{"formula": "a-SiO2 slab with 4.1 surface OH per nm²", "case": "tetrakis(dimethylamido)hafnium adsorbed on a full inhibitor layer of butyl(dimethylamino)dimethylsilane (bound by SiMe2(nBu)(NMe2) + H* → SiC6H15* + C2H7N; 2.1 per nm²), less one molecule per cell,, lateral cell area: 1.45 nm²", "xc": "transition-state theory on HSE06-D3(BJ)//r²SCAN+rVV10", "remark": "not checked against measurements; one patch of a glass that a learned potential made; the slab has a lower form; with estimated vibrations", "Arrhenius desorption activation energy of the intact molecule at 250 °C [eV]": 1.09, "common logarithm of k_des in s⁻¹ for the molecularly adsorbed species leaving intact at 150 °C": 6.1, "common logarithm of k_des in s⁻¹ for the molecularly adsorbed species leaving intact at 250 °C": 8.6, "common logarithm of k_des in s⁻¹ for the molecularly adsorbed species leaving intact at 350 °C": 10.3}
{"formula": "a-Si3N4 surface bearing 4.3 NH2 groups and 4.3 NH groups per nm²", "case": "MoO2Cl2 adsorbed on a full inhibitor layer of 2,2,6,6-tetramethyl-3,5-heptanedione (enol) (bound by Hthd + NH2* → C11H19O2* + NH3; 1.7 per nm²), less one molecule per cell,, lateral cell area: 1.16 nm²", "xc": "transition-state theory on rev-vdW-DF2//r²SCAN+rVV10", "remark": "not checked against measurements; one patch of a glass that a learned potential made; the reference layer relaxed to a lower form; the slab has a lower form; with estimated vibrations", "Arrhenius desorption activation energy of the intact molecule at 400 °C [eV]": 0.94, "common logarithm of k_des in s⁻¹ for the molecularly adsorbed species leaving intact at 250 °C": 8.3, "common logarithm of k_des in s⁻¹ for the molecularly adsorbed species leaving intact at 400 °C": 10.4, "common logarithm of k_des in s⁻¹ for the molecularly adsorbed species leaving intact at 550 °C": 11.6}
{"formula": "bare W(110)", "case": "MoCl5 adsorbed on a full inhibitor layer of dichlorodimethylsilane (bound by SiMe2Cl2 → SiC2H6* + 2 Cl*; 2.0 per nm²), less one molecule per cell,, 1.48 nm² cell", "xc": "transition-state theory on optB88-vdW//r²SCAN+rVV10", "remark": "not checked against measurements; the inhibitors move aside, over an unknown barrier; with estimated vibrations", "Arrhenius desorption activation energy of the intact molecule at 400 °C [eV]": 5.98, "common logarithm of k_des in s⁻¹ for the molecularly adsorbed species leaving intact at 250 °C": -38.9, "common logarithm of k_des in s⁻¹ for the molecularly adsorbed species leaving intact at 400 °C": -26.1, "common logarithm of k_des in s⁻¹ for the molecularly adsorbed species leaving intact at 550 °C": -17.9}
{"formula": "a-Al2O3 slab with 7.2 surface OH per nm²", "case": "Si3H8 adsorbed, lateral cell area: 1.11 nm²", "xc": "transition-state theory on r²SCAN+rVV10", "remark": "not checked against measurements; includes a surface proton's move; one patch of a glass that a learned potential made; the slab has a lower form", "Arrhenius desorption activation energy of the intact molecule at 250 °C [eV]": 0.70, "log10 of the pre-exponential factor for molecular desorption in s⁻¹ at 250 °C": 17.3, "common logarithm of k_des in s⁻¹ for the molecularly adsorbed species leaving intact at 150 °C": 8.9, "common logarithm of k_des in s⁻¹ for the molecularly adsorbed species leaving intact at 250 °C": 10.5, "common logarithm of k_des in s⁻¹ for the molecularly adsorbed species leaving intact at 350 °C": 11.6, "common logarithm of k_des in s⁻¹ for the molecularly adsorbed species leaving intact at 450 °C": 12.3}